Q: What does r2SCAN+rVV10 give for the (001) surface of ZnMnAl4Se8 (P-4) (ending in half a plane of Al over 2 Se and MnAl, from the bulk band edges)?
A: The E_vac − E_CBM is 4.67 eV.

Task: estimate the r2SCAN+rVV10 with HSE06 band edges result for a Na-for-Rb substitution in NaCl-type rubidium hydride (chemical potentials set by the host's decomposition products) (remark: further charges may be stable).
Answer: energy of formation for net charge +2 with the electron chemical potential at the VBM -2.27 eV and energy of formation for net charge 0 with the electron chemical potential at the VBM 0.41 eV

Task: estimate the r2SCAN result for the (310) surface of ZnCN2 (I-42d) (ending in Zn over N).
Answer: outward shift δz of outer Zn atoms with respect to mid-slab -0.69 angstrom

Q: What does r2SCAN give for a hole trapped by its own lattice distortion in Ca3Ga2P4 (C2/c) (remark: no self-trapped carrier was found)?
A: The energy gain upon self-trapping is 0.00 eV.

Q: What does r2SCAN+rVV10 give for a disordered solid solution of SnSe1−xTex (x = 0.5) (Pnma)?
A: The formation energy per atom is -0.36 eV atom⁻¹.

Task: estimate the r2SCAN+rVV10 result for the (010) facet of Sc6Bi5Te (C2/m) (Sc2Bi2 termination above Sc2BiTe).
Answer: specific surface energy 1.18 J m⁻²

Task: estimate the r2SCAN+rVV10 with HSE06 band edges result for Ge vacancy in Rb2GeS3 (C2/m).
Answer: E(2+/1+) - E_VBM 0.43 eV, E_CBM - E(2+/1+) 2.96 eV, E(1+/0) - E_VBM 0.83 eV, E_CBM - E(1+/0) 2.56 eV, E(0/2−) - E_VBM 2.74 eV and E_CBM - E(0/2−) 0.66 eV

Q: What does HSE06 give for the (001) facet of nickel orthoborate kotoite (Ni termination above 2 O, from the bulk band edges)?
A: The E_vac − E_CBM is 1.87 eV.

Task: estimate the r2SCAN result for the (10-11) facet of K3Mn2O8 (R-3m) (a half-occupied layer of K termination above K and O).
Answer: specific surface energy 0.28 J m⁻²

Q: What does r2SCAN give for the (103) facet of CaB2C2 (I4/mcm) (BC termination above Ca)?
A: The calculated band gap at the surface is 0.51 eV.

Q: What does r2SCAN give for the (103) facet of beta-BaZn2As2 (I4/mmm) (Zn termination above As)?
A: The specific surface energy is 0.46 J m⁻².

Task: estimate the r2SCAN result for copper chromium diselenide (R3m).
Answer: formation energy per atom -0.58 eV atom⁻¹

Q: What does r2SCAN+rVV10 give for the (130) facet of Sr3P4 (Fdd2) (P termination above 3 P)?
A: The specific surface energy is 0.79 J m⁻².

Q: What does r2SCAN give for the (010) facet of orthorhombic tungsten monoboride (B termination above W)?
A: The electron work function is 4.56 eV.

Task: estimate the r2SCAN result for the (210) facet of potassium difluorophosphate (Pnma) (F termination above OF).
Answer: outward shift δz of outer F atoms with respect to mid-slab 0.67 angstrom

Q: What does r2SCAN give for the (011) facet of Zr3NiPt2ZnAl2 (Amm2) (Pt termination above Zr)?
A: The electron work function is 4.45 eV.

Q: What does r2SCAN give for the (001) facet of Y4PdPt3 (Pm) (Y termination above Pd)?
A: The electron work function is 2.51 eV.

Q: What does r2SCAN give for a dilute B-for-N substitution in ZrTi7N8 (Fm-3m) (remark: with a chemical potential of -2.92 eV for the replaced atom)?
A: The solution energy E_sol (elemental solute reference) is -0.58 eV.

Q: What does r2SCAN+rVV10 with HSE06 band edges give for Li on Mg's site in α-Mg3Bi2 (P-3m1) (site 1a at 0 0 0, in the growth that favours it most)?
A: The defect formation energy with EF halfway between the VBM and CBM is 0.05 eV.

Q: What does r2SCAN give for the (110) facet of Ag2AlBS4 (I-4) (S termination above AgB, from the bulk band edges)?
A: The ionization potential is 6.07 eV.

Q: What does r2SCAN give for a disordered solid solution of TixTa1−xC (x = 0.233) (Fm-3m)?
A: The mixing energy is -42.8 meV atom⁻¹, the regular solution parameter Ω is -0.478 eV per shared site, the D_calc is 12.33 g/cc and the relative volume deviation from Vegard's law is 0.3 %.

Task: estimate the r2SCAN with HSE06 band edges result for Mg on La's site in fergusonite LaNbO4 (C2/c) (in the growth that favours it most).
Answer: energy of formation for net charge +3 with the electron chemical potential at the VBM -0.29 eV, energy of formation for net charge +2 with the electron chemical potential at the VBM 0.16 eV and energy of formation for net charge -1 with the electron chemical potential at the VBM 3.92 eV

Q: What does r2SCAN give for the (10-1) facet of Mg2TaN3 (C2/m) (Mg2TaN3 termination above Mg2TaN3, from the bulk band edges)?
A: The E_vac − E_CBM is 2.97 eV.

Q: What does PBE0 give for C on O's site next to Si on Ga's site in β-Ga2O3 (C2/m) (remark: C_O–Si_Ga(+5) may not be converged)?
A: The pair binding energy (positive means attraction) for (C_{O}–Si_{Ga})⁵⁺ from C_{O}⁴⁺ + Si_{Ga}¹⁺ is -0.90 eV.

Task: estimate the r2SCAN+rVV10 with HSE06 band edges result for a Sb-site vacancy in Ga4AlSb5 (R3m) (Wyckoff site 3a, (x, y, z) = (0, 0, 0.25), atomic chemical potentials minimizing the defect formation energy) (remark: further charges may be stable).
Answer: energy of formation for net charge +2 with the electron chemical potential at the VBM 3.19 eV, energy of formation for net charge +1 with the electron chemical potential at the VBM 2.59 eV, energy of formation for net charge -1 with the electron chemical potential at the VBM 3.10 eV, energy of formation for net charge -2 with the electron chemical potential at the VBM 3.46 eV and energy of formation for net charge -3 with the electron chemical potential at the VBM 3.76 eV

Q: What does r2SCAN+U give for the (10-11) facet of CoAs2O6 (P-31m) (a half-occupied layer of Co termination above O)?
A: The magnetization integrated within the sphere around each topmost Co atom is 2.49 Bohr magnetons.

Task: estimate the r2SCAN result for C hopping between interstitial positions in zirconium nitride (Fm-3m) (rock-salt).
Answer: migration barrier in all three dimensions 2.18 eV

Q: What does r2SCAN with HSE06 band edges give for Zr on La's site in Ba2LaNbO6 (C2/m) (remark: further charges may be stable)?
A: The unpaired electron count at charge +2 is 1 and the unpaired electron count at charge +1 is 0.00.

Q: What does r2SCAN+rVV10 with HSE06 band edges give for a Ti-site vacancy in ZrTiS4 (C2/m) (remark: further charges may be stable)?
A: The E(2+/0) - E_VBM is 0.41 eV, the E_CBM - E(2+/0) is 0.71 eV, the E(0/2−) - E_VBM is 0.68 eV, the E_CBM - E(0/2−) is 0.44 eV, the E(2−/4−) - E_VBM is 0.78 eV and the E_CBM - E(2−/4−) is 0.34 eV.

Q: What does r2SCAN give for the (001) facet of La4Cu3MoO12 (P21/m) (O termination above La2MoO5)?
A: The energy of occupied surface states above the valence band maximum is 0.55 eV and the scalar surface stress ½ Tr f (positive if tensile) is 0.4 N/m.

Task: estimate the DD-RSH-CAM result for the H interstitial in barium hexafluoroarsenate (P1).
Answer: E(1+/1−) - E_VBM 8.77 eV and E_CBM - E(1+/1−) 4.30 eV

Task: estimate the HSE06 result for the (001) facet of AgNiF3 (Cmcm) (F termination above Ni, from the bulk band edges).
Answer: ionization potential 7.80 eV